First-principles data

Formula	Symmetry	Case	Functional	Result
AgIn₈ intermetallic	I4/mmm	at a pressure of 4 GPa	r2SCAN meta-GGA	volume 23.3 Å³ per atom
PbBiAsS5	P-1	-	SevenNet-0 (machine-learned potential)	bulk modulus 13 GPa